Calculated properties

cobalt carbide Co2C (Pnnm, no. 58), (001) surface, d_slab = 5.7 Å by RPBE => density of states N(E) averaged over approximately E_F ± 0.2 eV 1.481 states/eV per atom
InAlN2 (Pna21) by LAK (remark: doubtful: it includes the strain energy of another functional's geometry) => ΔH_f -0.88 eV/atom
titanium niobium nitride Ti3NbN4 (I4/mmm, no. 139), (100) surface, d_slab = 10.7 Å by PBE => calculated electronic band gap 0.00 eV
Ag2CuSb (Pmn21), (010) surface, 10.3 Å film by PBE+D4 => density of states N(E) averaged over approximately E_F ± 0.2 eV 0.287 states/eV per atom